{"formula": "Rh5VMg4", "sg": "P4/mmm", "xc": "DFT-r2SCAN", "3d orbital population per V atom (occupied states)": 3.7, "centre of gravity of the occupied V 3d states with respect to the Fermi energy [eV]": -2.74, "4d orbital population per Rh atom (occupied states)": 8.7, "centre of gravity of the occupied Rh 4d states with respect to the Fermi energy [eV]": -2.28}
{"formula": "ZnSbF7", "sg": "Imma", "xc": "DFT-r2SCAN", "3d orbital population per Zn atom (occupied states)": 9.9, "VBM-referenced center of mass of the occupied Zn 3d partial DOS [eV]": -3.10, "5s orbital population per Sb atom (occupied states)": 0.6, "VBM-referenced center of mass of the occupied Sb 5s partial DOS [eV]": -8.42, "5p orbital population per Sb atom (occupied states)": 0.8, "VBM-referenced center of mass of the occupied Sb 5p partial DOS [eV]": -5.10}
{"formula": "Ga3Cu2", "sg": "C2/c", "xc": "DFT-r2SCAN", "3d orbital population per Cu atom (occupied states)": 9.7, "centre of gravity of the occupied Cu 3d states with respect to the Fermi energy [eV]": -4.03, "4s orbital population per Ga atom (occupied states)": 1.2, "centre of gravity of the occupied Ga 4s states with respect to the Fermi energy [eV]": -6.84, "4p orbital population per Ga atom (occupied states)": 2.3, "centre of gravity of the occupied Ga 4p states with respect to the Fermi energy [eV]": -4.27}
{"formula": "ZrCu2Na2S4", "sg": "C2/m", "xc": "DFT-r2SCAN", "3d orbital population per Cu atom (occupied states)": 9.7, "VBM-referenced center of mass of the occupied Cu 3d partial DOS [eV]": -2.54, "4d orbital population per Zr atom (occupied states)": 2.7, "3p orbital population per S atom (occupied states)": 4.9, "VBM-referenced center of mass of the occupied S 3p partial DOS [eV]": -3.84}
{"formula": "InPd8Nb2", "sg": "C2/m", "xc": "DFT-r2SCAN", "4d orbital population per Nb atom (occupied states)": 4.0, "centre of gravity of the occupied Nb 4d states with respect to the Fermi energy [eV]": -3.05, "4d orbital population per Pd atom (occupied states)": 9.2, "centre of gravity of the occupied Pd 4d states with respect to the Fermi energy [eV]": -3.29, "5s orbital population per In atom (occupied states)": 1.1, "centre of gravity of the occupied In 5s states with respect to the Fermi energy [eV]": -6.22}
{"formula": "AgTeO4", "sg": "P-1", "xc": "DFT-r2SCAN", "4d orbital population per Ag atom (occupied states)": 9.4, "VBM-referenced center of mass of the occupied Ag 4d partial DOS [eV]": -2.77, "5s orbital population per Te atom (occupied states)": 0.7, "VBM-referenced center of mass of the occupied Te 5s partial DOS [eV]": -10.39, "5p orbital population per Te atom (occupied states)": 1.3, "VBM-referenced center of mass of the occupied Te 5p partial DOS [eV]": -6.34}
{"formula": "mullite-type Mn2NdO5", "xc": "r2SCAN+U", "5d orbital population per Nd atom (occupied states)": 1.2, "VBM-referenced center of mass of the occupied Nd 5d partial DOS [eV]": -3.30, "3d orbital population per Mn atom (occupied states)": 4.8, "VBM-referenced center of mass of the occupied Mn 3d partial DOS [eV]": -3.63, "2p orbital population per O atom (occupied states)": 5.0, "VBM-referenced center of mass of the occupied O 2p partial DOS [eV]": -2.86}
{"formula": "RbMnCr2O8", "sg": "P-1", "xc": "r2SCAN+U", "4p orbital population per Rb atom (occupied states)": 6.0, "VBM-referenced center of mass of the occupied Rb 4p partial DOS [eV]": -8.72, "3d orbital population per Mn atom (occupied states)": 4.8, "VBM-referenced center of mass of the occupied Mn 3d partial DOS [eV]": -3.63, "3d orbital population per Cr atom (occupied states)": 3.9, "VBM-referenced center of mass of the occupied Cr 3d partial DOS [eV]": -4.37}